Calculated properties

compound	symmetry	case	method	remark	result
Ta2W2S7Te	#1	vanadium incorporated on the Ta sublattice (4-fold site), substituted fraction x = 1/4	SevenNet-0 (machine-learned potential)	doubtful: it includes the strain energy of another functional's geometry	ΔE_sub 0.25 eV
Sr4SnS5	#87	-	r2SCAN	-	threshold energy for strong absorption (10 per micrometer) 1.840 eV; optical constant n at 193 nm 1.855; extinction coefficient k at 193 nm 1.223
Mg4PtSn	R-3m	In substituting for Mg (10-fold site), 2.08% In	mBEEF	doubtful: the k-mesh, or the interpolation on it, may be too coarse	average DOS within approximately ±0.4 eV of the Fermi level 0.380 states/eV per atom
Mg4ScZn5	#123	(101) face, slab thickness = 12.8 Å	HSE06	doubtful	average DOS within approximately ±0.2 eV of the Fermi level 0.368 states/eV per atom
Ti4Al3	-	(0001) slab, ~11 Å thick, outermost Al replaced by Ga	r2SCAN	doubtful	spin polarisation near the Fermi level 9.06 %; largest local magnetic moment (spin contribution) 1.190 Bohr magnetons
Mn2Ga3	#83	(110) face, slab thickness = 8.5 Å	HSE06	doubtful	average DOS within approximately ±0.2 eV of the Fermi level 0.336 states/eV per atom; spin polarisation near the Fermi level -6.63 %
stibnite Sb2S3	Pnma	Pt substituting for Sb (3-fold site), 1 in 16	LDA	doubtful: it includes the strain energy of another functional's geometry	ΔE_sub 0.81 eV
KTlCl4	#88	(001) face, slab thickness = 11.3 Å	LDA	-	computed lowest direct band-gap energy E_dir 2.493 eV
CsKPdH4	#119	neutral H self-interstitial, relative to the pure elements, supercell of 56 atoms	PBEsol	-	defect formation energy 0.69 eV
Hf2WTiC4	#160	-	HISS	-	average DOS within approximately ±0.4 eV of the Fermi level 0.161 states/eV per atom
HfAg	#129	(001) face, slab thickness = 6.5 Å	r²SCAN+SOC	-	average DOS within approximately ±0.2 eV of the Fermi level 1.776 states/eV per atom
Ta4VMo	#123	-	PBEsol	-	bulk modulus 218 GPa
Pt8Ni	#139	(100) face, slab thickness = 4.1 Å	HSE06	doubtful: it includes the strain energy of another functional's geometry	surface energy 2.00 J/m^2
Mg3Cd4ZnO8	#25	-	r²SCAN+D3(BJ)-ATM	-	computed maximum bandgap in the neighbourhood of the Fermi energy 1.141 eV; computed energy gap between occupied and unoccupied states 1.141 eV
Au7AgIn2Sb2	I4/mmm	P substituting for Sb, 1 in 4	r2SCAN	-	ΔE_sub 0.95 eV
TiRu2IrCo4	C2/m	Rh substituting for Co (site 1 of 3), 1 in 16	MACE-MPA-0 (machine-learned potential)	-	ΔE_sub -0.31 eV